When Pt5Ga3 (Pbam) is calculated with r²SCAN, the Pt–Ga nearest-neighbor distance is 2.54 Å.

When YSr3B24 (Pmmm) is calculated with r²SCAN, the PDOS(EF) of strontium 4d orbitals per eV per atom of Sr is 0.079, the PDOS(EF) of yttrium 4d orbitals per eV per atom of Y is 0.39 and the PDOS(EF) of boron 2p orbitals per eV per atom of B is 0.027.